Computed values

Calculations on Al2P2SSe5 [#8] with MN15 (remark: doubtful: it includes the strain energy of another functional's geometry) yield an energy of mixing from AlPSe3 and AlPS3 in the C2/m structure of 37.94 meV/atom.